Si dangling bond (backed by three N) near the interface of SiO2 on Si3N4 (model 2), 5.4 Å from interface 1 on the amorphous Si<sub>3</sub>N<sub>4</sub> side by HSE06 (remark: one site in one model; shallow levels aren't counted; the defect moves or rebonds away from this site) => stable charge with the Fermi level at the VBM of amorphous Si3N4 1 e, stable charge with the Fermi level at the CBM of amorphous Si3N4 -1 e